compound	symmetry	method	remark	result
orthorhombic ordered W<sub>0.75</sub>Mo<sub>0.25</sub>Ta<sub>2</sub>	Immm	r2SCAN	-	mean density of states in a window of roughly ±0.4 eV centred on E<sub>F</sub> 0.921 states/eV per atom; highest zone-center phonon frequency of the computed cell 216.9 1/cm; enthalpy of mixing ΔH<sub>mix</sub> from the Fm-3m end members WMo<sub>3</sub> and WTa<sub>3</sub> -45.00 meV per atom
Ce2Fe3CoP4	C222	PBEsol+SOC	doubtful	mean density of states in a window of roughly ±0.4 eV centred on E<sub>F</sub> 1.643 states/eV per atom
tetragonal Sc<sub>4</sub>HfTaCo<sub>6</sub>	I4/mmm	r2SCAN	-	mean density of states in a window of roughly ±0.4 eV centred on E<sub>F</sub> 0.389 states/eV per atom; spin polarization near E<sub>F</sub> 53.89 %; maximum spin magnetic moment on a single atom 1.217 μB
tetragonal NiPtCu<sub>8</sub>	P4/m	optB86b-vdW	-	mean density of states in a window of roughly ±0.4 eV centred on E<sub>F</sub> 0.455 states/eV per atom
trigonal HfZrTiMnAl<sub>3</sub>	P3m1	LDA+SOC	-	mean density of states in a window of roughly ±0.4 eV centred on E<sub>F</sub> 0.844 states/eV per atom; maximum spin magnetic moment on a single atom 1.914 μB; maximum absolute local orbital moment 0.021 μB
monoclinic TiNb<sub>3</sub>B<sub>4</sub>	Cm	r2SCAN	-	mean density of states in a window of roughly ±0.4 eV centred on E<sub>F</sub> 0.272 states/eV per atom; highest zone-center phonon frequency of the computed cell 657.9 1/cm; enthalpy of mixing ΔH<sub>mix</sub> from the Cmcm end members NbB and TiB -14.20 meV per atom
triclinic SnGeSi	P-1	vdW-DF2	-	mean density of states in a window of roughly ±0.4 eV centred on E<sub>F</sub> 0.050 states/eV per atom
rhombohedral FeIr<sub>3</sub>	R-3m	BLYP	-	mean density of states in a window of roughly ±0.4 eV centred on E<sub>F</sub> 1.279 states/eV per atom; spin polarization near E<sub>F</sub> 19.19 %; maximum spin magnetic moment on a single atom 2.608 μB